Calculated properties

Cu$_4$ZnAl (010) (space group C2/m), slab thickness = 3.5 Å by r²SCAN (remark: doubtful) => DOS within ~0.2 eV of E$_F$ 0.504 states/eV per atom